[r²SCAN+rVV10//rev-vdW-DF2] Ir(acac)3/Ir(211), acac: acetylacetonate (remark: the same calculation in rev-vdW-DF2 missed its lab check on binding energies): ΔG_ads (harmonic approximation, 200 °C, 10 Pa) = -2.29 eV, ΔG_ads (harmonic approximation, 300 °C, 10 Pa) = -1.93 eV, ΔG_ads (harmonic approximation, 400 °C, 10 Pa) = -1.58 eV
[harmonic transition-state theory on RPBE//rev-vdW-DF2] Al–CH3 bond cleavage in adsorbed Al(CH3) to give adsorbed fragments on Mo(321): log10 kf(200 °C) in s⁻¹ = 10.7, log10 kf(300 °C) in s⁻¹ = 11.0, log10 kf(400 °C) in s⁻¹ = 11.2, log10 of the reverse rate constant in s⁻¹ at 300 °C, per site at unit coverages = 7.1
[CCSD(T)//ωB97X-D3(BJ)] gas-phase dissociative electron attachment e⁻ + iPrCpH → C7H9 (SMILES C[CH]C1=CC=CC1) + CH3⁻, parent molecule: 1-isopropylcyclopentadiene (remark: not checked against measurements): thermochemical threshold Eth(0 K) = 2.87 eV
[transition-state theory on optB88-vdW//r²SCAN+rVV10] methylated amorphous SiO2 (a model of SiOCH), with 2.8 Si-CH3 and 1.4 OH per nm², carrying the product of O-H* + Ru(cymene)(chd) → O-Ru(cymene)(chd·H)*, reaction Ru(cymene)(chd·H)* + H2 → Ru(chd·H)(H2)* + cymene (with further changes of bonds), cell footprint 1.45 nm², gas pressure set to 10 Pa (remark: not checked against measurements; a lower path may exist; one patch of a glass that a learned potential made; the slab may have a lower form; with estimated vibrations): log10 of the rate constant from the adsorbed state in s⁻¹ at 250 °C = -1.0
[HSE06//r²SCAN+rVV10] bixbyite-type Y2O3(111) with 0.5 HF per nm² adsorbed on the clean surface, 1.94 nm² surface cell: valence band edge of the top half of the slab, referenced to the vacuum level = -6.33 eV, E_CBM − E_vac for the slab's top half = -1.65 eV
[HSE06 on r²SCAN geometries] amorphous oxide of Ga and Zn in the atomic ratio 1:1, O atom (bonded to 2 Ga and 1 Zn; 3.44 Å from the defect) at an O vacancy (charge +2; the missing O was bonded to 1 Ga and 2 Zn; nearest metals Ga at 1.8 Å, Zn at 2.1 Å, Zn at 2.2 Å, Ga at 3.2 Å and Zn at 3.5 Å) (remark: such values missed their lab check; a learned potential made the glass): ¹⁷O quadrupole coupling constant (C_Q) = 5.10 MHz
[harmonic transition-state theory on rev-vdW-DF2] CHCCHCHCHC(a) → CCHCHCHC(a) + CH(a) on the copper (111) surface (remark: this method missed its lab check on barriers): log10 kf(200 °C) in s⁻¹ = -5.5, log10 kf(300 °C) in s⁻¹ = -2.3, log10 kf(400 °C) in s⁻¹ = 0.0, log10 of the reverse rate constant in s⁻¹ at 300 °C, per site at unit coverages = 8.4
[ωB97X-D3(BJ)] MoO2Br2 + N2H4 → MoO2(NH2NH)Br + HBr (gas-phase protonolysis): singlet TS entropy with respect to the isolated reactants (step 2 of 2, 298 K, 1 bar) = -168.3 J/(mol K), ΔE_ZPE (separated reactants → transition state of singlet step 2 of 2) = -8.9 kJ/mol
[harmonic transition-state theory on rev-vdW-DF2] surface reaction BO(ads) → B(ads) + O(ads) on Si-terminated t-WSi2(112), t = tetragonal (remark: this method missed its lab check on barriers; an adsorbed atom has sunk below the surface; the surface itself rearranges; a lower path, on which other bonds change too, may exist; the barrier may be too low, as DFT didn't follow the whole path): log10 of the reverse rate constant in s⁻¹ at 300 °C, per site at unit coverages = 1.2
[scalar-relativistic ωB97M-V] two-atom system of uncharged Ba and Pb in free space, collision: head-on, energy: CM frame, electronic state: lowest found (remark: not checked against measurements): minimum interatomic separation R_min in a collision at 300 eV = 1.062 Å, minimum interatomic separation R_min in a collision at 1000 eV = 0.794 Å, minimum interatomic separation R_min in a collision at 3000 eV = 0.582 Å
[HSE] substitutional Y on the Mo site in freestanding 2H-MoTe2 monolayer (remark: such values missed their lab check): E(0/+) - E_VBM = -0.15 eV, E_CBM - E(0/+) = 1.72 eV, (+1/0) transition level referenced to vacuum = -5.37 eV, E(−/0) - E_VBM = 0.75 eV, E_CBM - E(−/0) = 0.82 eV, (0/-1) transition level referenced to vacuum = -4.47 eV
[r²SCAN] niobium (Nb) in Im-3m, #229, free-standing (100) slab, 2.99 nm thick,, 18 monolayers, 300 K, transport along [011] (remark: not checked against measurements): ballistic conductance normalised to width = 51.6 G₀/nm, ballistic conductance per unit cross-sectional area = 1.34 ×10¹⁵ S/m², ballistic conductance per unit area relative to bulk = 0.725, CRTA conductivity divided by the bulk value at identical τ = 0.631